Calculated properties

r2SCAN+rVV10 predicts that the etch step (*Si)3Si(CH3) + HF(g) → (*Si)2SiF(CH3) + *SiH (HF breaking the Si-Si back bond) on Si(111), with one H on each top Si atom (1.15 nm² cell) has a Si-F distance at the transition state (a bond that the reaction forms) of 2.09 Å, a Si-H distance at the transition state (a bond that the reaction forms) of 1.66 Å, a scissile F–H bond length in the transition structure of 1.38 Å, a scissile Si–Si bond length in the transition-state geometry of 2.72 Å and a transition-state imaginary frequency ν‡ (lower limit) of 737 cm⁻¹.
LAK on r2SCAN geometries predicts that a Zn atom (neighbours O at 1.90, 2.03, 2.06 and 2.20 Å; H at 1.73 Å; nearest metal Zn at 2.93 Å; 1.73 Å from the defect) at interstitial H (charge -1; as H on metal; nearest metals Zn at 1.7 Å, Zn at 1.9 Å, In at 2.3 Å, Ga at 2.4 Å and Zn at 3.1 Å) in amorphous InGaZnO_x (In/Ga/Zn molar ratio 5/1/3) (remark: such values missed their lab check; a learned potential made the glass; usually not the lowest form at this charge) has a zinc-67 quadrupolar coupling C_Q of 14.5 MHz and a quadrupolar asymmetry of 0.63.
PBEsol on HSE06 geometries gives a Ti_Hf-Sr_Hf pair in monoclinic hafnium oxide (space group No. 14) (charge -1, spin 1/2, about C1 symmetry, nucleus: Hf with 7 O at 2.02 to 2.30 Å, 2.13 Å from the atom with the most spin) (remark: this charge is never the stable one; the isotropic part lacks core polarization) an isotropic hyperfine coupling constant of ¹⁷⁷Hf of -10.8 MHz and a ¹⁷⁷Hf anisotropic hyperfine parameter b (A∥ = a + 2b) of 0.67 MHz.
rev-vdW-DF2 gives Al(N(CH3)2)(iPr-amd) adsorbed on Al-terminated NiAl(100) (iPr-amd: N,N'-diisopropylacetamidinate) a longest intra-adsorbate C-N bond length of 1.57 Å.
HSE06 ΔSCF gives an Al atom (bonded to 4 N at 1.80 to 2.00 Å; 1.8 Å from the defect's centre; 1.3 Å into the Al0.25Ga0.75N from the interface at the N face (000-1) of Al0.25Ga0.75N) at an N dangling bond (backed by two Al and one Ga) (charge -1; 0.9 Å into the Al0.25Ga0.75N from the interface at the N face (000-1) of Al0.25Ga0.75N) in a stack of Si3N4 on the polar faces of Al0.25Ga0.75N (remark: atoms' shifts narrowly missed their lab check; one small model of the interface; the frozen core made Al's shifts 12% off in test molecules) a shift in the aluminum 2p core-electron binding energy from its mean inside the pristine Al0.25Ga0.75N of -0.40 eV.
ωB97M-V/C-PCM//B3LYP-D4 predicts that the reaction of H2O2 with YCl2(H2O)–OY(OH)2(H2O) (model compound for Y2O3) in water that cleaves the Y–O linkage but not the reagent's O–O bond (3 extra explicit H2O, [etchant] = 1 M, incoming ligand coordinates to the metal first) (remark: this method missed its lab check; a structure keeps a stray imaginary mode; includes the metal's uptake of water; the metal may hold too few waters; forms with a further bridge, which can be much lower, were left out) has a free-energy difference at 25 °C (first intermediate, with the bond intact and a non-water entering group attached to the metal, minus separated reactants) of -182.4 kJ mol⁻¹.
HSE06-D3(BJ)//r2SCAN+rVV10 predicts that the reaction Bi (second layer) + Ge (top layer) → Bi (top layer) + Ge (second layer) (direct exchange between the top two layers; the two bonded atoms swap places directly, with no adatom or vacancy to help) on unpassivated, adsorbate-free Ge(001) surface, 2×1 (surface cell area 2.56 nm²) (remark: not checked against measurements) has a Δ_rE of -0.96 eV.
r2SCAN on HSE06 geometries predicts that a La_Al-Ge_Al pair in alpha-alumina (charge +2, spin 1/2, about C1 symmetry, nucleus: Al with 6 O at 1.78 to 2.24 Å, 2.24 Å from the atom with the most spin) (remark: the isotropic part lacks core polarization) has an isotropic ²⁷Al HFCC of -15.5 MHz and a ²⁷Al dipolar hyperfine coupling b (A_∥ = a_iso + 2b) of -0.40 MHz.
HSE06 on r2SCAN geometries gives InAlP2:Cd (P-4m2, 12.5% of In sites, [Cd] = 1.4×10²¹ cm⁻³) (neutral dopants arranged periodically in an ordered alloy, fixed undoped r2SCAN cell, without spin-orbit interaction) (remark: not checked against measurements) a doped-to-undoped band velocity ratio at the Fermi surface, corrected for supercell band folding of 0.96, a Bloch spectral weight of the unfolded band at the Fermi level E_F of 77 %, a proportion of the band's wavefunction weight on Cd sites at E = E_F of 6.6 % and a projected weight of the undoped band on the atom to be replaced, at the Fermi surface of 2.2 %.
HSE06 at r2SCAN's lattice gives a C_i-As_C pair in diamond (carbon) (charge +2, C1 but nearly Cs symmetry, local vibrational mode: the 3rd highest of 3 found about its light atoms, mostly of atoms other than the defect's C) an ω_harm of 1469 cm⁻¹.
PBEsol gives an isolated Al adatom on H-terminated 4H-SiC(0001) (one H per topmost Si) (no reaction with the surface) (remark: the same calculation in r2SCAN+rVV10 missed its lab check) an atomic binding energy to the surface, referenced to the atom in vacuum (positive if bound) of 0.62 eV.
RPBE on r2SCAN geometries predicts that In_W in tungsten carbide (space group No. 187) (remark: not checked against measurements) has a defect formation energy of dissolved In, chemical potentials fixed by bulk In and bulk W of 5.93 eV.
HSE06 on r2SCAN+rVV10 geometries predicts that cation-deficient wurtzite Zn0.67Mg0.33O with 2.08% of cation sites vacant to compensate Zr on 2.08% of cation sites (stress-free, one Zn30Mg16ZrO48 SQS, most favourable unconstrained ferroelectric reversal path identified in a cell of 48 f.u.) (remark: not checked against measurements) has a switching barrier E_b of 38.7 meV per formula unit.
r²SCAN predicts that a Si_Al-Li_Al pair in aluminum nitride (charge -1, C1 symmetry, local vibrational mode: the only one, mainly a stretch of N-Si) (remark: may lie within the host's longitudinal optical band) has an ω_harm of 931 cm⁻¹, a harmonic wavenumber for ²⁸Si → ³⁰Si isotopic substitution at the Si atom of the defect of 925 cm⁻¹ and a harmonic vibrational frequency with one ¹⁴N atom 1.71 Å from the defect's Si replaced by ¹⁵N of 913 cm⁻¹.
rev-vdW-DF2 predicts that CH2OH adsorbed on Ru(0001) precovered with 5.9 CH3 per nm² (1.02 nm² cell) has a shortest C–Ru bond length between adsorbate and surface of 2.13 Å, a shortest O–Ru bond length between adsorbate and surface of 2.23 Å, an intra-adsorbate C–H bond length of 1.10 Å, an intra-adsorbate C–O bond length of 1.49 Å and an intra-adsorbate O–H bond length of 0.98 Å.
LAK on r2SCAN geometries gives an O atom (bonded to 2 In and 1 Ga at 1.81 to 2.22 Å) in amorphous InGaZnO_x (In/Ga/Zn molar ratio 4/1/1) (pristine structure from quench run 5) (remark: such values missed their lab check; a learned potential made the glass) a C_Q (e²qQ/h) of ¹⁷O of 4.15 MHz.
a mean-field microkinetic model on r2SCAN+rVV10//rev-vdW-DF2 (worse than guessing on published processes) predicts that thermal ALD of ZrSi2 on Si-terminated ZrSi2(021) (axes c < a < b) from Zr(CH3O)(MeCp)2(CH3), then Si2Cl6, then H2 (doses: 10 Pa for 2 s then 100 Pa for 10 s then 100 Pa for 10 s, with 5 s purges) (remark: this model missed its lab check; the model has no sink for the precursor's carbon, so any that stays limits growth; saturation is unsure, as dense layers rebuild the surface; no growth of ZrSi2, with solid SiC favoured; that may be false, as this functional puts deposition too far uphill) has a net GPC (Si, 100 °C) of 0.00 atoms/nm², a net GPC (Zr, 100 °C) of 0.00 atoms/nm², a net GPC (Si, 200 °C) of 0.00 atoms/nm², a net GPC (Zr, 200 °C) of 0.00 atoms/nm², a net GPC (Si, 300 °C) of 0.00 atoms/nm² and a net GPC (Zr, 300 °C) of 0.00 atoms/nm².
r2SCAN+rVV10 predicts that the etch step (*Ge)2(*GeH)Ge• + COF2(g) → (*Ge)2(*GeH)GeF + COF(g) (the dangling bond taking F from COF2) on hydrogen-passivated Ge(100)-2×1 surface with one hydrogen atom on each dimer atom (1.28 nm² supercell) (remark: this method missed its lab check on barriers; semilocal DFT tends to lower or remove radicals' barriers) has an E_act (adsorbed reactants → TS) of 1.20 eV, an E(TS) − E(separated reactants) of 0.97 eV, a transition-state energy relative to the adsorbed products of 0.84 eV and a ΔE_overall (maximum of later-state minus earlier-state energy, incl. desorption) of 1.20 eV.
HSE06 gives B on Si's site next to Sn on Si's site in alpha-quartz SiO2 (space group P3221) (in its lowest form at each charge) (remark: not checked against measurements) a transition level ε(0/-) measured from the VBM of 1.96 eV, a pressure derivative of the (0/-1) level position above the valence-band maximum of -5 meV/GPa and a pressure coefficient of E_C − ε(0/-1) of 110 meV/GPa.
harmonic transition-state theory on RPBE//rev-vdW-DF2 predicts that the reaction Si3H8* → SiH3SiH2* + SiH3* on Si-terminated C54-TiSi2(111) precovered with 5.9 I per nm² (1.36 nm² cell) (remark: the layer has a lower arrangement that the search missed; the layer rearranges into a higher form than its reference, and a lower one may exist) has a log10 of the reactive sticking coefficient at 300 °C, neglecting site blocking by the layer of -27.5.
r2SCAN with half a core hole gives an O atom (neighbours In at 2.18 Å (which has 6 O), In at 2.25 Å (6 O), In at 2.25 Å (7 O), In at 2.28 Å (6 O)) in a-In-Zn-O (cation ratio In:Zn = 5:1) (defect-free, melt-quenched sample 6, broadened by 1 eV, energy scale aligned to the experimental peak of ZnO) (remark: not checked against measurements; a learned potential made the glass) an O K-edge absorption intensity at the top of peak 1 of 3 (as a cross section) of 1.48 Mb, an O K-edge XAS peak cross-section (peak 2 of 3) of 0.72 Mb and an O K-edge absorption cross section at the 3rd of 3 peaks of 0.62 Mb.
ωB97M-V/C-PCM//B3LYP-D4 predicts that the cleavage of the Si–Si bond in the Si cluster model Si(SiH3)F2-SiH3 by aqueous OH⁻ (no extra explicit waters, [etchant] = 1 mol/L, by an associative mechanism) (remark: this method missed its lab check; the change with temperature is unreliable; with so few waters the barrier may be far off) has a decadic logarithm of the Eyring–Polanyi rate per bond in s⁻¹ at 80 °C with etchant at 1 mol dm⁻³ of 8.3.
rev-vdW-DF2 predicts that the reaction Si3H8* → SiH3SiH2* + SiH3* on Si-terminated NbSi2(10-12) precovered with 7.8 CH3 per nm² (1.53 nm² surface supercell) (remark: this method missed its lab check on clean surfaces' barriers; the saddle has no imaginary mode on a rigid slab; the surface itself rearranges; the layer rearranges into a higher form than its reference, and a lower one may exist; may include a further rebuilding of the surface; it binds differently on the clean surface; the clean surface's value is doubtful; further bonds break past the saddle) has a change in apparent activation energy relative to the clean surface, both measured from the gas phase of 2.21 eV.
HSE06 predicts that a S_N-O_N pair in c-boron nitride (charge +1, spin 1/2, about Cs symmetry, nucleus: O with 3 B at 1.54 to 1.55 Å, part of the defect, 2.11 Å from the atom with the most spin) (remark: this charge is never the stable one) has a Fermi contact hyperfine coupling a_iso of ¹⁷O of -204 MHz, a ¹⁷O anisotropic hfi parameter (A∥ − a)/2 of -9.67 MHz, a ¹⁷O quadrupole coupling constant of 7.15 MHz, a η_EFG of 0.01, a Voronoi spin population of the atom of 0.079 electrons and a site-projected net spin of s character (PAW sphere) of 0.020 electrons.
ωB97X-D3(BJ) predicts that PtCl2(CO)2 + SiHCl → Pt(SiHCl2)Cl(CO)2 (insertion, gas phase) has a Pt–Cl distance in the product (broken bond) of 3.54 Å, a MBO(Pt···Cl) for the cleaved bond in the product of 0.03, a Pt–Si internuclear separation for the product's new bond of 2.34 Å, a Pt-Si Mayer BO (bond formed, product) of 0.84, a Si–Cl internuclear separation for the product's new bond of 2.05 Å and a Si-Cl Mayer BO (bond formed, product) of 1.16.
r2SCAN with semicore states gives an In atom (bonded to 4 O at 2.04 to 2.17 Å) in amorphous InGaZnO_x (In/Ga/Zn molar ratio 2/1/3) (pristine structure from quench run 3) (remark: such values missed their lab check, which had only other elements; a learned potential made the glass) a QCC C_Q for In-115 of 200 MHz.
r²SCAN gives interstitial oxygen near the interfaces of SiO2 with the two polar faces of 4H-SiC (model 3) (1.0 Å past interface 1 into amorphous SiO2 on the 4H-SiC(0001) Si face, bonds to 2 Si when charged 0, to 2 Si when charged -2) (remark: one site in one model; one charge is only metastable; the defect moves or rebonds away from this site; the same calculation in HSE06 missed its lab check) a 0/-2 trap level above the valence band edge of 4H-SiC of 3.13 eV.
rev-vdW-DF2 gives the reaction Mo((CH3)3CN)2(N(CH3)2)2* → Mo((CH3)3CN)(N(CH3)2)2* + (CH3)3CN* on Mo(321) precovered with 1.8 (CH3)3CN per nm² (1.67 nm² surface supercell) (remark: this method missed its lab check on clean surfaces' barriers) a transition-state level on the energy profile, with the gas-phase reactant as zero of -3.02 eV.
rev-vdW-DF2 predicts that an ordered monolayer of the thiol C11H25NS (R-SH → RS* + ½ H2, R = 11-aminoundecyl) on clean cobalt (0001) surface (areal density 4.76 nm⁻², 1-molecule supercell) (remark: not checked against measurements; uncertain by about 0.2 μB) has a FM slab spin moment difference, coated minus uncoated of -0.7 μB per molecule.
r2SCAN on HSE06 geometries gives N on O's site next to Si on La's site in hexagonal La2O3 (space group P-3m1) (charge +1, spin 1/2, on the O site with 6 La at a mean 2.73 Å, about Cs symmetry, nucleus: Si with 4 O at 1.65 to 1.68 Å, part of the defect, 3.62 Å from the atom with the most spin) (remark: this charge is never the stable one) a Voronoi spin population of the atom of -0.001 electrons.
HSE06 gives Cu_Y in cubic yttrium oxide (charge +2, spin 1, on the Y site with 6 O at a mean 2.28 Å, about C1 symmetry, nucleus: O with 1 Cu at 1.90 Å and 3 Y at 2.30 to 2.51 Å, 2.94 Å from the atom with the most spin) (remark: a lower, rearranged state exists) a ¹⁷O principal hyperfine coupling constant (smallest in magnitude) of 0.32 MHz, a ¹⁷O A-tensor eigenvalue of intermediate magnitude of 0.42 MHz, an oxygen-17 hyperfine interaction tensor eigenvalue farthest from zero of -9.07 MHz and an A_iso^core(¹⁷O) of 2.56 MHz.
LAK on r2SCAN geometries predicts that an O atom (bonded to 1 In and 2 Ga; 3.63 Å from the defect) at an O vacancy holding two H (charge 0; as two H on metals; the missing O was bonded to 1 In, 1 Ga and 1 Zn; nearest metals Zn at 1.8 Å, Ga at 2.1 Å, In at 2.6 Å, Ga at 3.1 Å and Ga at 3.2 Å) in amorphous InGaZnO_x (In/Ga/Zn molar ratio 1/2/1) (remark: such values missed their lab check; a learned potential made the glass) has a C_Q (e²qQ/h) of ¹⁷O of -3.14 MHz.